{"compound": "CaMgMo2O8", "space_group": "P422", "method": "DFT-LDA", "me* [m_0]": 1.71}
{"compound": "AcZnPO", "space_group": "P4/nmm", "method": "DFT (PBEsol)", "me* [m_0]": 0.24}